{"formula": "Zn3Cd5SeTe7", "sg": "No. 25", "xc": "WC", "remark": "doubtful: it includes the strain energy of another functional's geometry", "formation energy [eV per atom]": -0.39}
{"formula": "Ta3NbC2N2", "sg": "No. 187", "case": "neutral niobium vacancy (V_{Nb}), 32-atom supercell, elemental reference states", "xc": "PET-OMat-S (machine-learned potential)", "formation energy [eV]": 5.43}